Simulation summary

tetragonal Al15 Au32 Ge1 (I4/mmm, #139) by r2SCAN+D3(BJ) → electronic DOS in a window of about ±0.4 eV centered on the Fermi energy 0.225 states/eV per atom
B2 YRh by DFT-PBEsol → electronic DOS in a window of about ±0.4 eV centered on the Fermi energy 0.479 states/eV per atom, modulus of rigidity (Hill average) 32.84 GPa, VRH Young's modulus 90.38 GPa, C11 154.1 GPa, C12 105.7 GPa, C44 40.28 GPa
Au4Ag5InSn2 (P3m1) by r2SCAN-L → electronic DOS in a window of about ±0.4 eV centered on the Fermi energy 0.305 states/eV per atom
rhombohedral Au4 Pd1 Y1 (R3m, #160) by DFT-r2SCAN → electronic DOS in a window of about ±0.4 eV centered on the Fermi energy 0.408 states/eV per atom
hexagonal Al3 Hf2 Ir1 (P63/mmc, #194) by r2SCAN-L → electronic DOS in a window of about ±0.4 eV centered on the Fermi energy 0.794 states/eV per atom
tetragonal Au3 Mg2 Sc2 Zn1 (P-4m2, #115), neutral Au monovacancy (site 3 of 3), 32-atom cell by DFT-HSE06 → electronic DOS in a window of about ±0.4 eV centered on the Fermi energy 0.424 states/eV per atom
tetragonal Ga1 Pt12 Sn3 (P4/mmm, #123), neutral Ga-on-Sn antisite (site 2 of 2), 32-atom cell by DFT-PBEsol → electronic DOS in a window of about ±0.4 eV centered on the Fermi energy 0.425 states/eV per atom
CaZn2GaSi (I-4m2), Pb substituting for Ga, 1 in 5 by r2SCAN+SOC → electronic DOS in a window of about ±0.4 eV centered on the Fermi energy 0.244 states/eV per atom
cubic Al1 Ir7 (Fm-3m, #225), Sn substituting for Al, 1 in 4 by DFT-HSE06 → electronic DOS in a window of about ±0.4 eV centered on the Fermi energy 0.548 states/eV per atom
cubic Cu2 Mg1 Y1 (Fm-3m, #225), Pd substituting for Cu, 12.5% Pd by WC → electronic DOS in a window of about ±0.4 eV centered on the Fermi energy 0.639 states/eV per atom
NaCl-type HgS by mTASK → electronic DOS in a window of about ±0.4 eV centered on the Fermi energy 0.360 states/eV per atom
Ta7Se12 (C2/m), Br substituting for Se (site 2 of 4), 1 in 24 by r2SCAN+SOC → electronic DOS in a window of about ±0.4 eV centered on the Fermi energy 0.427 states/eV per atom
D019 Fe3Ga (P63/mmc, #194), Pt substituting for Fe, 16.7% Pt by N12 → electronic DOS in a window of about ±0.4 eV centered on the Fermi energy 0.749 states/eV per atom, spin polarization near the Fermi level -40.45 %, total magnetic moment per cell 11.46 μ_B, highest spin magnetic moment among all atomic sites 2.355 μ_B
cubic Ge1 Ru2 Si1 (Fm-3m, #225) by OFR2 → electronic DOS in a window of about ±0.4 eV centered on the Fermi energy 0.198 states/eV per atom
monoclinic Mg1 Sc5 Se6 (C2/m, #12), neutral Se interstitial, 36-atom cell by DFT-r2SCAN → electronic DOS in a window of about ±0.4 eV centered on the Fermi energy 0.475 states/eV per atom
C14 TaCo2 (P63/mmc), Mn substituting for Co (site 1 of 2), 1 in 24 by HISS (remark: doubtful: the cell isn't fully relaxed) → electronic DOS in a window of about ±0.4 eV centered on the Fermi energy 0.383 states/eV per atom, spin polarization near the Fermi level 16.43 %, total magnetic moment per cell 57.03 μ_B, highest spin magnetic moment among all atomic sites 3.960 μ_B
monoclinic In1 Mg7 (C2/m, #12), Ag substituting for In, 1 in 4 by DFT-r2SCAN → electronic DOS in a window of about ±0.4 eV centered on the Fermi energy 0.379 states/eV per atom
AlB2-type MgB2 (P6/mmm, #191) by DFT-HSE06 → electronic DOS in a window of about ±0.4 eV centered on the Fermi energy 0.191 states/eV per atom
Mg5GaSn (P4/mmm) by DFT-PBEsol → electronic DOS in a window of about ±0.4 eV centered on the Fermi energy 0.318 states/eV per atom
orthorhombic Au3 Cu13 (Amm2, #38), Pd substituting for Au (next to 2 Au and 10 Cu), 1 in 6 by DFT-PBEsol → electronic DOS in a window of about ±0.4 eV centered on the Fermi energy 0.300 states/eV per atom
orthorhombic Cu5 Ni5 Sc2 (Pmmm, #47) by DFT-r2SCAN → electronic DOS in a window of about ±0.4 eV centered on the Fermi energy 0.691 states/eV per atom
monoclinic As3 Ra1 (C2/m, #12) by DFT-r2SCAN → electronic DOS in a window of about ±0.4 eV centered on the Fermi energy 0.091 states/eV per atom
Cu3Al (P63/mmc), neutral H interstitial, 24-atom cell by HISS → electronic DOS in a window of about ±0.4 eV centered on the Fermi energy 0.212 states/eV per atom
cubic Mg7 Sc1 (Fm-3m, #225), Y substituting for Sc, 1 in 8 by optB88-vdW → electronic DOS in a window of about ±0.4 eV centered on the Fermi energy 0.715 states/eV per atom